CsSbSe₄ [P-1]
functional: HSE06
theoretical E_gap: 1.69 eV

Ba4InSb3O12 [I41/amd], start: r²SCAN
functional: GW (G₀W₀@r2SCAN)
theoretical E_gap: 1.80 eV

ordered Ga₀.₅Al₀.₅F₃ [P312]
functional: DD-r2SCANH with spin-orbit coupling
theoretical E_gap: 12.59 eV

LiO₇P₂Sb [C2]
functional: HSE06
theoretical E_gap: 4.55 eV